DFT results

Co4Ru5 intermetallic (I4/mmm, #139), +2% uniaxial deformation along [110], cell otherwise fixed | DFT (LDA) | calculated VBM–CBM gap 0.00 eV
tin lead selenide Sn5PbSe8 (C2/m, #12) | DFT-r2SCAN | calculated VBM–CBM gap 0.00 eV
Ga4P3Bi (I-42m, #121) | r2SCAN+D4 | calculated VBM–CBM gap 0.87 eV
Na2SeS (P63mc, #186), (10-10)-plane biaxial strain: +0.8% | DSH | calculated VBM–CBM gap 2.51 eV
indium scandium chloride InScCl6 (C2, #5) | r2SCAN+D3(BJ) | calculated VBM–CBM gap 3.90 eV
chalcopyrite AISe, +1.6% uniaxial deformation along [001] | GW (G0W0@HSE06) | calculated VBM–CBM gap 0.99 eV [measured: unstrained AgInSe2 (I-42d): band gap = 1.18 eV]
Al5N3PSb (R3m, #160) | DFT-HSE06 | calculated VBM–CBM gap 0.00 eV
SrB2MnO6 (R-3, #148), ++− spin pattern | DFT-HSE06 | calculated VBM–CBM gap 3.79 eV
nickel iron selenide NiFe2Se4 (C2/m, #12) | DFT (LDA) | calculated VBM–CBM gap 0.00 eV
Cd2TaN3 (C2/m), +0.8% uniaxial strain along [100] | M05 | calculated VBM–CBM gap 2.77 eV
C4Br4S3 (P-1), at 2 GPa | DD-r2SCANH | calculated VBM–CBM gap 3.05 eV
orthorhombic URe2, (001)-plane biaxial strain: +3% | HSE12s | calculated VBM–CBM gap 0.00 eV